Simulation summary

Formula; System; Theory; Remark; Result
SiO₂ (amorphous, 4.1 surface OH per nm²); "C atom (in a molecule with no bond to the surface; bonded to 2 H, O and C; C-O 1.44 Å, C-C 1.51 Å) of intact adsorbed (3-aminopropyl)triethoxysilane, adsorbate coverage of 0.69 per nm²"; HSE06 ΔSCF on r²SCAN+rVV10 geometries; "not checked against measurements; one small patch, and a learned potential made the glass; the surface is metastable, as it has a lower form"; core-level C 1s binding-energy shift (relative to C bonded to 2 H, O and C in gaseous APTES) 0.03 eV
monoclinic HfO₂ with a fluorinated (001) face carrying bridging fluorine at an areal density of 7.6 nm⁻²; "C atom (bonded to H and 2 C; one of 3 alike) of intact adsorbed pyridine, adsorbate coverage of 0.95 per nm²"; r²SCAN ΔSCF on r²SCAN+rVV10 geometries; "not checked against measurements; one of several forms of this termination; the surface is metastable, as it has a lower form"; "C 1s core-level shift relative to C bonded to H and 2 C in gas-phase pyridine, averaged over 3 such atoms 0.36 eV; initial-state part of the C 1s shift (relative to C bonded to H and 2 C in gaseous pyridine, a mean over 3 such atoms) 1.38 eV; final-state (screening) part of the C 1s shift (relative to C bonded to H and 2 C in gaseous pyridine, a mean over 3 such atoms) -1.02 eV"